| Crystal | System | Functional | Remark | Passivation reaction energy (negative if exothermic) exchanging atoms with α-rhombohedral B and Si (Fermi level at mid-gap of GaN) [eV] |
|---|---|---|---|---|
| N_3≡B configuration, B substituting for the dangling-bond Si, near the interface of Si3N4 on the polar GaN faces | N-face (000-1) GaN/a-Si3N4 interface 2, 5.1 Å into the Si3N4 | DFT-r2SCAN | one site in one model; not checked against measurements | -1.35 |